## KCaCO₃F in P6̄m2, #187, (112̄0) surface plane, 12.9 Å film
DFT-LDA results
remark: doubtful: it includes the strain energy of another functional's geometry
surface formation energy: 0.56 J/m^2